bare Pt(111), reaction [C5H14NSi]* + Hf(NMe2)4 → NMe2* + [C5H14NSi]Hf(NMe2)3* (Hf(NMe2)4 = tetrakis(dimethylamido)hafnium) at a full inhibitor layer of (dimethylamino)trimethylsilane (bound by SiMe3(NMe2) → SiC5H14N* + ½ H2; 1.8 per nm²), 1.67 nm² cell, gas at 10 Pa
functional: transition-state theory on optB88-vdW//r2SCAN+rVV10
remark: not checked against measurements; the product can fall back, so it assumes a further step that takes 1 s; with estimated vibrations
log10(r_net / s⁻¹) per site at 150 °C, competing reactions neglected: -20.2
log10(r_net / s⁻¹) per site at 250 °C, competing reactions neglected: -19.8
log10(r_net / s⁻¹) per site at 350 °C, competing reactions neglected: -19.6

surface reaction SiF2I* → SiF2* + I* on the Si-terminated MnP-type RhSi(011) surface (axes b < a < c)
functional: r2SCAN+rVV10//rev-vdW-DF2
remark: the same calculation in rev-vdW-DF2 missed its lab check; the saddle has no imaginary mode on a rigid slab
E_TS − E_IS, with the adsorbed reactant as initial state: 0.01 eV

loss of O from cyclo[CH(O)CHCHCHCHCH](a) to yield C6H6(a) + O(a) on Mo(111)
functional: rev-vdW-DF2
remark: this method missed its lab check
E_TS − E_IS, with the adsorbed reactant as initial state: 0.25 eV

transition state of the gas-phase silylation CoCp(CO)2 + SiH4 → Co(SiH3)(CO)2 + CpH, on the triplet potential energy surface
functional: ωB97X-D3(BJ)
modulus of the imaginary frequency ω‡: 1142 cm-1
Co···H separation in the additional bonding contact between the reactants: 1.60 Å
Co–H Mayer BO (additional inter-reactant bond): 0.33
Σq_Hirshfeld (atoms of reactant 1): 0.11 e
fragment spin population of reactant 1: 1.98